gamma-In₂Se₃ (space group P6₁, hexagonal) | r2SCAN+rVV10 | magnetic moment per atom 0.00 μB/atom